Calculated properties

transition-state theory on r2SCAN+rVV10 gives a single Au adatom at a B step (with a triangular microfacet) of Ag(111) (remark: this method missed its lab check on barriers; the prefactor is assumed, and may be tenfold off; only a scale, as the barrier is under 3 kT) a step-edge exchange rate per path for adatom descent at 250 °C of 7.1e+10 s⁻¹ and a step-edge exchange rate per path for adatom descent at 400 °C of 1.3e+11 s⁻¹.

transition-state theory on RPBE with r2SCAN+rVV10's prefactor predicts that a lone Zn adatom at a step of Au(100) whose edge runs along a close-packed row (remark: the same calculation in r2SCAN+rVV10 missed its lab check on barriers; the prefactor is assumed, and may be tenfold off) has a step-edge exchange rate per path for adatom descent at 25 °C of 6.4e+06 s⁻¹, a step-edge exchange rate per path for adatom descent at 100 °C of 1e+08 s⁻¹, a step-edge exchange rate per path for adatom descent at 250 °C of 2.3e+09 s⁻¹ and a step-edge exchange rate per path for adatom descent at 400 °C of 1.3e+10 s⁻¹.

transition-state theory on RPBE with PBEsol's prefactor gives a single Nb adatom at a B step (with a triangular microfacet) of Ti(0001) (remark: the same calculation in r2SCAN+rVV10 missed its lab check on barriers; the adatom is metastable, as it's lower once it enters or rearranges the surface; the program warned about an electronic state; the prefactor is assumed, and may be tenfold off) a step-edge exchange rate per path for adatom descent at 25 °C of 1e+09 s⁻¹, a step-edge exchange rate per path for adatom descent at 100 °C of 4.9e+09 s⁻¹, a step-edge exchange rate per path for adatom descent at 250 °C of 2.9e+10 s⁻¹ and a step-edge exchange rate per path for adatom descent at 400 °C of 7.9e+10 s⁻¹.

transition-state theory on RPBE with PBEsol's prefactor predicts that a single Rh adatom at a B-type step on Rh(111) with 50% In in the edge row, at every other site (remark: the same calculation in r2SCAN+rVV10 missed its lab check on barriers; the adatom is metastable, as it's lower once it enters or rearranges the surface; the added element's arrangement is assumed; the prefactor is assumed, and may be tenfold off) has a step-edge exchange rate per path for adatom descent at 25 °C of 1e+09 s⁻¹, a step-edge exchange rate per path for adatom descent at 100 °C of 4.7e+09 s⁻¹, a step-edge exchange rate per path for adatom descent at 250 °C of 2.7e+10 s⁻¹ and a step-edge exchange rate per path for adatom descent at 400 °C of 7.2e+10 s⁻¹.

transition-state theory on PBEsol gives a single Ir adatom at an A step (with a square microfacet) of Pd(111) (remark: the same calculation in r2SCAN+rVV10 missed its lab check on barriers; the adatom is metastable, as it's lower once it enters or rearranges the surface; functionals disagree on its spin; the prefactor is assumed, and may be tenfold off; only a scale, as the barrier is under 3 kT) a step-edge exchange rate per path for adatom descent at 25 °C of 1.8e+12 s⁻¹, a step-edge exchange rate per path for adatom descent at 100 °C of 1.9e+12 s⁻¹, a step-edge exchange rate per path for adatom descent at 250 °C of 2e+12 s⁻¹ and a step-edge exchange rate per path for adatom descent at 400 °C of 2e+12 s⁻¹.

transition-state theory on RPBE with r2SCAN+rVV10's prefactor gives a single Fe adatom at a triangular-microfacet step edge (B step) on the (111) face of Cu (remark: the same calculation in r2SCAN+rVV10 missed its lab check on barriers; the prefactor is assumed, and may be tenfold off; only a scale, as the barrier is under 3 kT) a step-edge exchange rate per path for adatom descent at 250 °C of 1.5e+11 s⁻¹ and a step-edge exchange rate per path for adatom descent at 400 °C of 2.7e+11 s⁻¹.

transition-state theory on RPBE with r2SCAN+rVV10's prefactor gives a single Ir adatom at an A-type step on Ir(111) with In in every other edge site (remark: the same calculation in r2SCAN+rVV10 missed its lab check on barriers; the adatom is metastable, as it's lower once it enters or rearranges the surface; the added element's arrangement is assumed; the prefactor is assumed, and may be tenfold off) a step-edge exchange rate per path for adatom descent at 25 °C of 2.1e+09 s⁻¹, a step-edge exchange rate per path for adatom descent at 100 °C of 8.7e+09 s⁻¹, a step-edge exchange rate per path for adatom descent at 250 °C of 4.4e+10 s⁻¹ and a step-edge exchange rate per path for adatom descent at 400 °C of 1.1e+11 s⁻¹.

transition-state theory on PBEsol with r2SCAN+rVV10's prefactor gives a single W adatom at a triangular-microfacet step edge (B step) on the (0001) face of Mg (remark: the same calculation in r2SCAN+rVV10 missed its lab check on barriers; the adatom is metastable, as it's lower once it enters or rearranges the surface; functionals disagree on its spin; the prefactor is assumed, and may be tenfold off; only a scale, as the barrier is under 3 kT) a step-edge exchange rate per path for adatom descent at 25 °C of 5.4e+11 s⁻¹, a step-edge exchange rate per path for adatom descent at 100 °C of 6.3e+11 s⁻¹, a step-edge exchange rate per path for adatom descent at 250 °C of 7.5e+11 s⁻¹ and a step-edge exchange rate per path for adatom descent at 400 °C of 8.3e+11 s⁻¹.